Calculated properties

## Mo2SiSe2S4 [P-3m1], temperature: 500
r2SCAN+rVV10 results
highest principal lattice thermal conductivity (LTC) at 500 K from an r2SCAN phonon BTE calculation: 32.27 W m⁻¹ K⁻¹
average lattice thermal conductivity κL at 500 K without isotope scattering (Boltzmann transport equation, r2SCAN): 23.08 W m⁻¹ K⁻¹
proportion of heat-carrying phonon scattering due to four-phonon interactions in an r2SCAN BTE calculation at 500 K: 3.8 %
mean free path above which phonons carry half of the heat at 500 K (Boltzmann transport, r²SCAN): 65.0 nm
κL along a at 500 K (BTE, r2SCAN): 32.27 W m⁻¹ K⁻¹
phonon thermal conductivity along b at 500 K from r²SCAN Boltzmann transport calculations: 32.27 W m⁻¹ K⁻¹